First-principles data

r²SCAN gives rhombohedral Hf4 N3 O2 in R-3m a volume per atom of 11.9 Å³ per atom.

r²SCAN gives Sc12AlSe16 in P2/m a bulk modulus K of 59 GPa.

GGA-PBEsol predicts that cubic Co1 Fe1 Sb1 in F-43m (compare: mixture) has a PBEsol equilibrium volume of 15.61 Å³ per atom, an E_form at the PBEsol level of 0.001 eV/atom and a maximum atomic moment m_max at the PBEsol level of 2.84 μB.

LDA gives orthorhombic Mo15 Ru1 W16 in Immm a calculated density of 15.31 g cm⁻³, a signed distance to the hull of all other phases (positive above) of 33 meV per atom and a density of states at the Fermi level of 0.66 per eV per atom.

r²SCAN predicts that the (10-11) trigonal Ca1 O6 Ru2 surface in P-31m has a ΔE_H* (anion site) of -1.01 eV.

r²SCAN gives NaCaAlGeO5 in P21 a volume per atom of 11.6 Å³ per atom.

HSE predicts that rhombohedral As1 Hf3 N3 in R3m has a calculated lowest direct bandgap of 0.88 eV.

r²SCAN predicts that the (410) cubic Ba1 Pd1 Si1 surface in P213 has a work function Φ of 2.96 eV.